DFT results

When ilmenite-type NiMnO<sub>3</sub> is calculated with r2SCAN+rVV10, the largest site-resolved magnetic moment is 2.42 μ_B, the spontaneous magnetization is 0.25 T and the energy by which FM order is favored over the best competing order is -118 meV per magnetic atom. Experimentally, NiMnO3 (R-3) has an ordered moment of 2.2 μB (for Mn, neutron diffraction) and a saturation magnetisation of 0.126 T (ilmenite, 298 K).

We ran r²SCAN on Nb<sub>2</sub>PSe<sub>2</sub> (space group #166) (remark: the magnetic order is undecided) and found that its largest site-resolved magnetic moment is 0.06 μ_B, its spontaneous magnetization is 0.02 T, its magnitude of the spin polarisation P at the Fermi energy is 7 % and its energy by which FM order is favored over the best competing order is 1 meV per magnetic atom.

When CrNbMo2O10 (space group P21/m) is calculated with r2SCAN+U, the largest site-resolved magnetic moment is 2.36 μ_B, the spontaneous magnetization is 0.00 T and the energy by which FM order is favored over the best competing order is -2 meV per magnetic atom.

When Mg<sub>4</sub>MnTaN<sub>6</sub> (space group #5) is calculated with r²SCAN, the largest site-resolved magnetic moment is 2.64 μ_B, the spontaneous magnetization is 0.21 T, the magnitude of the spin polarisation P at the Fermi energy is 63 % and the energy by which FM order is favored over the best competing order is 17 meV per magnetic atom.

We ran r²SCAN on Ba<sub>4</sub>La<sub>2</sub>Cu<sub>4</sub>Ta<sub>2</sub>O<sub>17</sub> (space group #123) and found that its largest site-resolved magnetic moment is 0.53 μ_B, its spontaneous magnetization is 0.00 T, its magnitude of the spin polarisation P at the Fermi energy is 0.00 % and its energy by which FM order is favored over the best competing order is -40 meV per magnetic atom.

When triclinic GdGe39PSe32S7 (space group #1) is calculated with r²SCAN (remark: the magnetic order is undecided), the largest site-resolved magnetic moment is 6.99 μ_B, the spontaneous magnetization is 0.04 T and the energy by which FM order is favored over the best competing order is 0.0 meV per magnetic atom.

When CsCe<sub>24</sub>O<sub>48</sub> (space group #12) is calculated with r²SCAN (remark: the magnetic order is undecided), the largest site-resolved magnetic moment is 0.12 μ_B, the spontaneous magnetization is 0.01 T and the magnitude of the spin polarisation P at the Fermi energy is 80 %.

When GaCr(BO<sub>3</sub>)<sub>2</sub> (space group #148) is calculated with HSE (remark: the magnetic order is undecided), the largest site-resolved magnetic moment is 2.49 μ_B, the spontaneous magnetization is 0.41 T and the energy by which FM order is favored over the best competing order is 0.0 meV per magnetic atom.

When MnFe14Ge (space group Cmmm) is calculated with r²SCAN, the largest site-resolved magnetic moment is 3.08 μ_B, the spontaneous magnetization is 2.41 T, the magnitude of the spin polarisation P at the Fermi energy is 48 % and the energy by which FM order is favored over the best competing order is 15 meV per magnetic atom.

We ran r²SCAN on HfTi<sub>2</sub>Hg<sub>4</sub> (space group #107) (remark: the magnetic order is undecided) and found that its largest site-resolved magnetic moment is 1.04 μ_B, its spontaneous magnetization is 0.00 T, its magnitude of the spin polarisation P at the Fermi energy is 4 % and its energy by which FM order is favored over the best competing order is -4 meV per magnetic atom.

We ran r²SCAN on Hf<sub>15</sub>RuO<sub>32</sub> (space group #1) (remark: the magnetic order is undecided) and found that its largest site-resolved magnetic moment is 1.13 μ_B, its spontaneous magnetization is 0.04 T and its energy by which FM order is favored over the best competing order is 0.0 meV per magnetic atom.

We ran r2SCANh on tapiolite-(Mn) (MnTa<sub>2</sub>O<sub>6</sub>) and found that its largest site-resolved magnetic moment is 4.19 μ_B, its spontaneous magnetization is 0.00 T and its energy by which FM order is favored over the best competing order is -5 meV per magnetic atom.

When Zr<sub>7</sub>Sn<sub>2</sub>N<sub>6</sub> (space group #164) is calculated with r²SCAN (remark: the magnetic order is undecided), the largest site-resolved magnetic moment is 0.07 μ_B, the spontaneous magnetization is 0.03 T and the magnitude of the spin polarisation P at the Fermi energy is 32 %.

We ran r2SCAN+rVV10 on TiGa23Al8Sb32 (space group Cmm2) (remark: the magnetic order is undecided) and found that its largest site-resolved magnetic moment is 0.86 μ_B, its spontaneous magnetization is 0.01 T and its energy by which FM order is favored over the best competing order is 0.0 meV per magnetic atom.

We ran r²SCAN on Fe<sub>4</sub>Ir<sub>3</sub>Al (space group #71) and found that its largest site-resolved magnetic moment is 3.24 μ_B, its spontaneous magnetization is 1.58 T, its magnitude of the spin polarisation P at the Fermi energy is 17 % and its energy by which FM order is favored over the best competing order is 34 meV per magnetic atom.

We ran r²SCAN on Ni<sub>2</sub>RuRe<sub>3</sub>O<sub>11</sub>F (space group #51) and found that its largest site-resolved magnetic moment is 1.56 μ_B, its spontaneous magnetization is 0.12 T and its magnitude of the spin polarisation P at the Fermi energy is 100 %.

When CsRhPd<sub>3</sub>Te<sub>2</sub> (space group #38) is calculated with r²SCAN (remark: the magnetic order is undecided), the largest site-resolved magnetic moment is 0.51 μ_B, the spontaneous magnetization is 0.00 T, the magnitude of the spin polarisation P at the Fermi energy is 0.00 % and the energy by which FM order is favored over the best competing order is -1 meV per magnetic atom.

When Na<sub>3</sub>LiDy<sub>4</sub>Cu<sub>24</sub>O<sub>32</sub> (space group #204) is calculated with r2SCAN+U (remark: 4f moments left out), the largest site-resolved magnetic moment is 0.59 μ_B, the spontaneous magnetization is 0.00 T and the energy by which FM order is favored over the best competing order is -72 meV per magnetic atom.

We ran r²SCAN on NiTiN<sub>2</sub> (space group #122) and found that its largest site-resolved magnetic moment is 1.42 μ_B, its spontaneous magnetization is 0.52 T, its magnitude of the spin polarisation P at the Fermi energy is 100 % and its energy by which FM order is favored over the best competing order is 29 meV per magnetic atom.

We ran r²SCAN on La<sub>3</sub>RhO<sub>7</sub> (space group #63) (remark: the magnetic order is undecided) and found that its largest site-resolved magnetic moment is 0.89 μ_B, its spontaneous magnetization is 0.15 T and its energy by which FM order is favored over the best competing order is 1 meV per magnetic atom.

When ScMnCo (space group #63) is calculated with r²SCAN, the largest site-resolved magnetic moment is 3.18 μ_B, the spontaneous magnetization is 0.97 T, the magnitude of the spin polarisation P at the Fermi energy is 17 % and the energy by which FM order is favored over the best competing order is 61 meV per magnetic atom.

We ran r2SCAN+U on Li<sub>2</sub>Al<sub>2</sub>VO<sub>5</sub> (space group #12) and found that its largest site-resolved magnetic moment is 2.11 μ_B, its spontaneous magnetization is 0.00 T and its energy by which FM order is favored over the best competing order is -402 meV per magnetic atom.

We ran r²SCAN on U<sub>5</sub>Si<sub>4</sub> (space group #191) and found that its largest site-resolved magnetic moment is 2.38 μ_B, its spontaneous magnetization is 0.00 T, its magnitude of the spin polarisation P at the Fermi energy is 0.00 % and its energy by which FM order is favored over the best competing order is -11 meV per magnetic atom.

When Mg3Ni4ScTi8O24 (space group R-3) is calculated with r²SCAN, the largest site-resolved magnetic moment is 1.57 μ_B, the spontaneous magnetization is 0.20 T, the magnitude of the spin polarisation P at the Fermi energy is 100 % and the energy by which FM order is favored over the best competing order is 6 meV per magnetic atom.